Calculated properties

[PBE+D3(BJ)] Mo2Se3Te (space group P3m1), +1% biaxial strain in the (0001) plane (remark: doubtful): average high-frequency dielectric constant = 15.69, orientationally averaged refractive index in the long-wavelength limit = 3.961
[PBE] SrTiO3 (space group P4mm), at 3 GPa: average high-frequency dielectric constant = 6.181, orientationally averaged refractive index in the long-wavelength limit = 2.486, birefringence Δn (ne − no) = 0.000 [measured: SrTiO3 (Pm-3m) at ambient pressure: electronic permittivity = 6.1 (from refractive index squared); SrTiO3 (cubic, Pm-3m) at ambient pressure: refractive index = 2.38 (at 656.3 nm); SrTiO3 (phase not stated) at ambient pressure: size of the birefringence = 0.001 (single crystal, 99% 18O-substituted, ferroelectric, approximate low-temperature maximum, zero field, rotating analyzer)]